Simulation summary

the gas-phase ligand exchange RhF6 + AlH3 → RhHF5 + AlH2F | ωB97X-D3(BJ) | r_Al–F (new bond in product 2): 1.66 Å | Mayer bond order of the new Al-F bond in the second product: 1.08 | q_Hirshfeld(Al) in product 2: 0.61 e
exit-channel complex of the gas-phase MoOF4 + Al(CH3)2Cl → MoOClF3 + Al(CH3)2F ligand exchange, spin singlet | ωB97X-V | distance between the Al and F atoms that become bonded in the reaction: 1.80 Å | Mayer bond order (MBO) of the Al–F bond created during the reaction: 0.61
intermediate of the gas-phase ligand exchange TaF5 + Al(N(CH3)2)3 → Ta(N(CH3)2)F4 + Al(N(CH3)2)2F, total spin 0, having both the existing and the new bonds | ωB97X-D3(BJ) | distance between the Al and F atoms that become bonded in the reaction: 1.83 Å | Mayer bond order (MBO) of the Al–F bond created during the reaction: 0.55
gas-phase reaction Al(CH3CH(CH3)O)(CH3)2 + SiF(OSiH3)3 → Al(CH3)2F + Si(OSiH3)3(OCH(CH3)2), second reactant: a molecular model of a fluoride; surface modeled: silica | ωB97X-D3(BJ) | Al-F distance (new bond, first product): 1.67 Å | first-product Mayer bond order for the newly created Al–F bond: 1.06 | q_Hirshfeld(Al) in product 1: 0.65 e | r_Si–O (new bond in product 2): 1.62 Å | Mayer bond order of the new Si-O bond in the second product: 1.22 | q_Hirshfeld(Si) at the reaction site in the second product: 0.60 e
the transition state of the gas-phase silylation AlF3 + SiH4 → Al(SiH3)F2 + HF, singlet path | ωB97X-D3(BJ) | bond-breaking Al···F distance: 1.86 Å | Mayer bond order of the scissile aluminum–fluorine bond: 0.56 | bond-breaking H···Si distance: 2.05 Å | Mayer bond order of the scissile hydrogen–silicon bond: 0.27 | Al-Si distance (forming bond): 2.54 Å | Mayer bond order of the developing aluminum–silicon bond: 0.68
reactant-side complex (gas-phase protolysis, AlF3 + HI → AlF2I + HF), spin singlet | ωB97X-D3(BJ) | Al-F bond length (bond that breaks during the reaction): 1.65 Å | Mayer bond order of the Al–F bond broken in the reaction: 1.10 | H-I bond length (bond that breaks during the reaction): 1.61 Å | Mayer bond order of the H–I bond broken in the reaction: 0.96 | distance between the Al and I atoms that become bonded in the reaction: 2.76 Å | Mayer bond order (MBO) of the Al–I bond created during the reaction: 0.43
gaseous AlF2 | PBE0-D3(BJ) | r(Al-F) between the central atom and the ligand: 1.647 Å | q(Al) of the central atom, IAO: 1.21 e | Bader charge of the central Al atom: 1.78 e
pre-reactive complex for gas-phase ligand exchange between MoOF4 and Al(CH3)2Cl to form MoOClF3 and Al(CH3)2F, spin singlet | ωB97X-V | distance between the Al and F atoms that become bonded in the reaction: 1.86 Å | Mayer bond order (MBO) of the Al–F bond created during the reaction: 0.47